| crystal | space group | theory | result |
|---|---|---|---|
| ZnSnO3 | Pnma | r2SCAN | electron effective mass along b 0.21 m₀; electron effective mass along a 0.22 m₀; effective mass of electrons along the crystallographic c axis 0.22 m₀ |
| hexagonal Ge2Sb2Te5 | P-3m1 | r2SCAN+rVV10 | ab-plane effective electron mass 0.12 m₀; effective mass of electrons along the crystallographic c axis 0.51 m₀ |
| Fr5H3Br2 | C2/m | r2SCAN+rVV10 | electron effective mass along b 0.42 m₀; effective electron mass at 2° to the [10−1] direction 0.48 m₀; electron effective mass along a direction 20° from the reciprocal axis c* 3.4 m₀ |
| C14H24F4N4Ti | P-1 | r2SCAN+rVV10 | electron effective mass along a 18 m₀ |
| HfNa4O4 | P-1 | r2SCAN | effective electron mass at 21° to the [11−1] direction 0.49 m₀; effective electron mass at 15° to the [1−10] direction 0.50 m₀; electron effective mass along a direction 17° from [001] 0.58 m₀ |
| Ba2S5Sb2 | Ima2 | r2SCAN+rVV10 | effective mass of electrons along the crystallographic c axis 0.29 m₀; electron effective mass along b 0.44 m₀; electron effective mass along a 0.77 m₀ |
| B2BaO6Si | R-3 | r2SCAN | ab-plane effective electron mass 1.3 m₀; effective mass of electrons along the crystallographic c axis 0.95 m₀ |
| SrCaP2 | P-62m | r2SCAN+rVV10 | ab-plane effective electron mass 1.8 m₀; effective mass of electrons along the crystallographic c axis 0.16 m₀ |
| BaO12Sr3Zr4 | Pm | r2SCAN | electron effective mass along [10−1] 0.53 m₀; electron effective mass along b 0.56 m₀; electron effective mass along [101] 2.2 m₀ |
| K2ReF8 | Pnma | r2SCAN | electron effective mass along b 9.4 m₀ |
| Hf2Pt4Sb4Ti | I-42m | r2SCAN | ab-plane effective electron mass 0.32 m₀; effective mass of electrons along the crystallographic c axis 0.91 m₀ |
| Cl6CsSbTl2 | R3 | r2SCAN+rVV10 | ab-plane effective electron mass 2.0 m₀; effective mass of electrons along the crystallographic c axis 1.4 m₀ |
| dolomite-type B2BaO6Sn | - | r2SCAN | ab-plane effective electron mass 0.55 m₀; effective mass of electrons along the crystallographic c axis 1.4 m₀ |
| CInNa2O7P | P2_1/m | r2SCAN | electron effective mass along b 0.52 m₀; effective mass of conduction electrons along a direction inclined 4° to the reciprocal lattice vector a* 0.57 m₀; electron effective mass along a direction 4° from [001] 0.96 m₀ |
| Gd2O7TaY | Cmcm | r2SCAN | effective mass of electrons along the crystallographic c axis 1.2 m₀; electron effective mass along b 3.1 m₀; electron effective mass along a 5.2 m₀ |
| C10H10CdCl4N2 | C2/c | r2SCAN+rVV10 | electron effective mass along a direction 19° from [001] 7.8 m₀; effective mass of conduction electrons along a direction inclined 19° to the reciprocal lattice vector a* 20 m₀; electron effective mass along b 22 m₀ |